Calculations on monoclinic ScGaAl₂O₆ (Cm, monoclinic) (1 + 1 superlattice) with PBEsol yield an E_f of -2.9 eV atom⁻¹.